First-principles data

r2SCAN+rVV10 run on LaY2P3 in P-3m1 finished: ΔE_f = -1.84 eV/atom
r²SCAN run on NaRh2NbO6 in #148, no spin finished: ΔE_f = -1.78 eV/atom
r2SCAN+rVV10 run on KScTeS in #160 finished: ΔE_f = -1.73 eV/atom
r²SCAN run on Li10Rh2H7 in #164 finished: ΔE_f = -0.37 eV/atom
r²SCAN run on YFeSi in #129 finished: ΔE_f = -0.55 eV/atom
r²SCAN run on Mn2Pd3S6 in #51 finished: ΔE_f = -0.62 eV/atom
r2SCAN+U run on KCrF3 in I4/mcm finished: ΔE_f = -2.87 eV/atom
r2SCAN+rVV10 run on ZrTaV2Se6 in #1 finished: ΔE_f = -1.15 eV/atom
optB86b-vdW run on BiS in P-3m1 finished: ΔE_f = -0.33 eV/atom
r2SCAN+rVV10 run on MoNi2ZnP3 in R3m finished: ΔE_f = -0.39 eV/atom
r²SCAN run on YSc2Ge in #62, no spin finished: ΔE_f = -0.55 eV/atom
r2SCAN+U run on Li12FeCr3Ti4O20 in #6 finished: ΔE_f = -2.63 eV/atom
r2SCAN+rVV10 run on La2FeTe4 in #2 finished: ΔE_f = -1.31 eV/atom
r²SCAN run on GeSi2O2 in #17 finished: ΔE_f = -1.75 eV/atom
r2SCAN+rVV10 run on ZrNb2O7 in #8 finished: ΔE_f = -3.13 eV/atom
r²SCAN run on MnGa2Si3 in #12 finished: ΔE_f = -0.03 eV/atom